HSE06@PBE gives AlAs5Ga2In2 [Cm] (+0.5% [001] uniaxial strain) a calculated bandgap of 0.9 eV.

DFT-PBEsol gives CuAlTe2 [P3m1] (+1% biaxial strain in the (0001) plane) a (0001) out-of-plane strain of -0.558 %.

DFT-PBE gives HfSiC2 [P63mc] an electron band mass of 0.50 m_e.

PBE+D3(BJ) gives Sn3Ge3N8 [R-3m] (+1.5% biaxial strain in the (0001) plane) an electron band mass of 0.11 m_e.

DFT-PBEsol gives rock-salt AlSb [Fm-3m] a density of states within about 0.2 eV of the Fermi energy of 0.560 states/eV per atom and a mean magnitude of the group velocity on the Fermi surface of 8.866 10⁵ m/s.

PET-MAD-S 1.6+D3(BJ) (machine-learned potential) gives AsBiSe2Te [R3m] (remark: without LO-TO splitting) an ω_max(Γ) of 213 cm^-1.

rVV10 predicts that NbRuS4 [P-6m2] (remark: without LO-TO splitting) has an ω_max(Γ) of 381 cm^-1.

SevenNet-l3i5 (machine-learned potential) gives B6Sr [Pm-3m] (remark: without LO-TO splitting) an ω_max(Γ) of 1156 cm^-1.